First-principles data

We ran r2SCAN+rVV10 shifted to the HSE06 gap on Pb2PdCl6 (space group P21/c) and found that its n(589 nm) at 22° from the a axis is 2.24, its refractive index along the b axis at 589 nm is 2.29 and its refractive index (589 nm, 21° from c) is 2.34.

When DyMoO4Cl (space group C2/m, no. 12) is calculated with HSE06 (remark: 4f levels left out), the computed bandgap energy is 3.80 eV.

We ran r2SCAN+U+rVV10 on CsNiIrBr6 (space group P312, no. 149) and found that its DOS effective mass m_d* of the conduction band is 10 mₑ, its 300 K effective density of conduction-band states N_C is 8.3e+20 cm^-3, its ΔE to next CB (same spin) is 0.00 eV, its energy offset to the CBM of the other spin channel is 0.23 eV, its hole mass is 7.9 mₑ and its density of states effective mass of holes is 9.4 mₑ.

When Ta7S12 (space group C2/m, no. 12) is calculated with r2SCAN+rVV10, the highest spin moment in any atom-centred sphere is 0.44 μ_B.

We ran r2SCAN shifted to the HSE06 gap with spin–orbit coupling on Rb3BiSc2Se6 (space group C2/m, no. 12) and found that its refractive index at 589 nm normal to the ab plane is 2.57, its refractive index along the b axis at 589 nm is 2.95 and its RI at 589 nm (along a) is 2.97.

When Sr2ZrWO6 (space group P-1) is calculated with r2SCAN+U, the mean Sr Bader volume is 16.3 Å³, the mean Zr Bader volume is 9.8 Å³, the mean W Bader volume is 10.8 Å³ and the mean O Bader volume is 13.5 Å³.

We ran r2SCAN with spin–orbit coupling on ordered In0.75Ga0.25P (space group P-43m, no. 215) and found that its split-off energy Δ_so is 0.096 eV, its SOC-induced valence-band spin splitting is 0.00 meV and its conduction-band spin splitting is 0.00 meV.

We ran r2SCAN+rVV10 on the Mössbauer hyperfine parameters of 119Sn in Sn5Se7 (space group C2/m, no. 12) and found that its site-averaged isomer shift δ_IS (CaSnO3 or SnO2 reference) is 2.73 mm/s.

We ran r2SCAN+rVV10 shifted to the HSE06 gap on BaAg2SiSe2S2 (space group C2, no. 5) and found that its refractive index n at 589 nm for polarisation normal to (100) is 2.52, its refractive index along the b axis at 589 nm is 2.68 and its refractive index for 589 nm light polarised parallel to the c-axis is 2.71.

When Tl3Cr2USe6 (space group C2/m, no. 12) is calculated with r2SCAN+rVV10, the first-neighbor distance r(Cr–Se) is 2.59 Å, the first-neighbor distance r(U–Se) is 2.82 Å and the first-neighbor distance r(Tl–Se) is 3.20 Å.

We ran r2SCAN+rVV10 on C20H34N2NiO4P2S4 (space group P-1, no. 2) and found that its ΔH_f is -0.28 eV per atom.

When Na4US5 (space group I4/m, no. 87) is calculated with r2SCAN shifted to the HSE06 gap with spin–orbit coupling, the computed onset–gap separation (E_onset − E_gap) is 0.14 eV, the threshold energy for direct absorption of 10 per micrometer is 2.07 eV, the direct optical absorption coefficient α at λ = 589 nm is 12 per μm and the ideal solar cell efficiency η (thickness L = 0.5 μm, direct absorption) is 21.0 %.

We ran r2SCAN+rVV10 on C6H9ClN4O5 (space group P-1) and found that its computed bandgap energy is 3.60 eV.

When ordered Cs0.5Rb0.5PbAs (space group P3m1, no. 156) is calculated with r2SCAN+rVV10, the computed direct gap E_g,dir with spin-orbit coupling included is 0.45 eV.

We ran r2SCAN shifted to the HSE06 gap on Zr2ON2 (space group C2/m, no. 12) and found that its refractive index in the long-wavelength limit is 2.56, its optical dielectric constant is 6.55, its refractive index at 589 nm is 2.72, its long-wavelength Δn is 0.468, its Δn at 589 nm is 0.630 and its Abbe number is 11.

We ran r2SCAN+rVV10 on BaYAuSe3 (space group Cmcm, no. 63) and found that its centre of gravity of the occupied Se 4p states with respect to the top of the valence band is -2.66 eV.

When monoclinic CsCoPO4 is calculated with r2SCAN+U, the effective density of states for holes at T = 300 K is 6e+20 cm^-3, the E(VB) − E(VB−1) in the spin channel of the valence-band maximum is 0.00 eV and the depth of the opposite-spin valence-band top below the VBM is 0.03 eV.

We ran r²SCAN on Sr2Ir3CuSb4 (space group P-4m2, no. 115) and found that its volumetric mass density is 9.69 g cm⁻³.

We ran r²SCAN on BaIrZn2 (space group Cmcm, no. 63) and found that its modulus of rigidity is 20.4 GPa, its elastic modulus (E) is 54.3 GPa, its Poisson ratio is 0.33, its volumetric mass density is 8.30 g cm⁻³, its K is 52.8 GPa and its A_U is 1.2.

When Mg2Au8In (space group Immm, no. 71) is calculated with r²SCAN, the CIELAB lightness L* is 90, the CIELAB a* (+ red, − green) is -1, the CIELAB b* is 6 and the chroma in the CIE L*a*b* colour space is 6.

When Nb3Mn3C (space group I41md) is calculated with r²SCAN, the density of electronic states at ε_F is 0.46 per eV per atom.

When AgAlSnTe4 (space group I-4, no. 82) is calculated with r2SCAN+rVV10, the Pugh ratio (K/G) is 2.00, the longitudinal acoustic velocity is 3.03 km s⁻¹, the shear sound velocity is 1.66 km s⁻¹, the Debye velocity is 1.85 km s⁻¹, the Debye temperature is 172 K and the κ_min is 0.34 W/m-K.

When Pt6SnBi (space group P4/mmm) is calculated with r²SCAN, the CIELAB lightness L* is 81, the CIELAB a* (+ red, − green) is 0.00, the CIELAB b* is -1 and the chroma in the CIE L*a*b* colour space is 1.

We ran r²SCAN on Li2NdPmSe4 (space group P2/m, no. 10) and found that its valence-band separation E_v1 − E_v2 is 0.15 eV.